Calculated properties

Formula & Space group & System & Method & Remark & Result \\
\hline
orthorhombic Mo2N3W & Cmc21 & +1.5% biaxial strain in the (001) plane & DFT (PBEsol) & - & DOS near EF (about ±0.4 eV) 0.460 states/eV per atom; E_strained − E_unstrained 9.302 meV atom⁻¹; average in-plane stress (tensile positive) 10.14 GPa \\
tetragonal Co3Fe13 & P4/mmm & +3% biaxial strain in the (001) plane & DFT (PBE) & - & DOS near EF (about ±0.4 eV) 0.667 states/eV per atom; spin polarization near the Fermi level -19.16 %; largest atomic spin magnetic moment 2.658 μ_B; E_strained − E_unstrained 15.65 meV atom⁻¹; average in-plane stress (tensile positive) 7.142 GPa \\
hexagonal LuRe6Sn6 & P6/mmm & +1.2% biaxial strain in the (0001) plane & DFT (PBEsol) & - & DOS near EF (about ±0.4 eV) 0.870 states/eV per atom; average in-plane stress (tensile positive) 4.128 GPa \\
trigonal S3Se5Sn4 & P3m1 & - & DFT (LDA) & doubtful & DOS near EF (about ±0.4 eV) 0.409 states/eV per atom \\